1. Sr2Mn2OSe2F2 (I4/mmm), (103) surface: r²SCAN surface formation energy 0.65 J m⁻²